rhombohedral DyRbO2 (No. 166); HSE06; largest spin moment on one atom 4.919 μB
La3AuAg3 (Imm2), (100) surface, 9.3 Å film; r²SCAN; work function 3.1 eV
cubic Bi5Se8 (No. 216), (001) surface, 6.0 Å thick layer; PBEsol; calculated band gap 0.0 eV
orthorhombic ordered MnP0.5As0.5 (No. 31), (010) surface, 10.6 Å thick layer; PBEsol; surface energy 2.2 J/m²
orthorhombic Cu3SbTe4 (No. 42); HSE06; density of states within about 0.4 eV of the Fermi level 0.171 states/eV per atom
tetragonal GaIn2Te2Se (No. 107); LDA; density of states within about 0.4 eV of the Fermi level 0.439 states/eV per atom
orthorhombic barium metaniobate (No. 55), (100) surface, 9.1 Å thick layer; r²SCAN; ionization potential 6.1 eV
triclinic MoNbS2Se2 (No. 2), neutral Se antisite on the S site (next to 2 Mo and 1 Nb), pure-element reservoirs, 24-atom supercell; rVV10 (remark: doubtful: it relaxed to a cell whose proportions differ from the given one's by over 8%); defect formation energy 0.6 eV
hexagonal SnCoU (No. 189), (10-10) surface, 6.0 Å thick layer; PBEsol; density of states within about 0.2 eV of the Fermi level 2.128 states/eV per atom; spin polarisation near the Fermi level 63.59 %
tetragonal CuPdHf (No. 107), (100) surface, 8.4 Å thick layer; HSE06; calculated band gap 0.0 eV
orthorhombic AlSiP3 (No. 62), (100) surface, 11.7 Å thick layer; MS0 (remark: doubtful: the cells may differ in a second way, such as a distortion that only some of them made, so their differences needn't come from the stated change); ionization potential 5.4 eV
beta-TaNO (No. 14), Ta-site Lu, dopant: Lu, 6.25%; SOGGA (remark: doubtful: the moment doesn't fit the electron count, so bands are partly filled on this k-mesh); net spin moment of the cell 1.092 μB; largest spin moment on one atom 0.148 μB